monoclinic Ag2HgS2Se2Sn in Cm | HSE (remark: doubtful) | extinction coefficient at 589 nm 0.533
tetragonal MnTiW2 in P4/nmm | r²SCAN (remark: doubtful: two programs disagree under PBEsol) | extinction coefficient at 589 nm 3.347 | extinction coefficient at 193 nm 3.092
alpha-GeS, under +1.8% shear between [010] and [001] | rev-vdW-DF2 (remark: doubtful) | extinction coefficient at 589 nm 1.073
orthorhombic Cd2CuGaTe4 in Pmn2_1 | HSE (remark: doubtful) | extinction coefficient at 589 nm 0.311
orthorhombic Hg3MgS2Se2 in Cmm2 | GGA-PBEsol (remark: doubtful: two programs disagree under PBEsol) | extinction coefficient at 589 nm 0.738
Lu3ScSb4 in Pm-3m | r²SCAN (remark: doubtful) | extinction coefficient at 589 nm 1.763
In5GaAs3Sb3 in Pmm2, +1.5% biaxial strain in the (100) plane | mBEEF (remark: doubtful) | extinction coefficient at 589 nm 1.443